Calculated properties

tetragonal Ca3Al2 (P4_2/mnm) by r²SCAN → aluminum electric field gradient (V_zz) -0.89 ×10²¹ V/m², η of the EFG at Al 0.70, modulus of the aluminum nuclear quadrupole coupling e²Qq/h 3.17 MHz, highest-frequency Al NQR line 0.882 MHz
tetragonal RhIr (I4_1/amd) by r²SCAN → V/N 13.9 Å³/atom
K2SnGeBr6 (R3) by r²SCAN+rVV10 → energy separation ΔE to the next valence band 1.94 eV
monoclinic BaEuI2Br2 (P2/c) by r²SCAN+rVV10 → magnetization M 1.17 μB per atom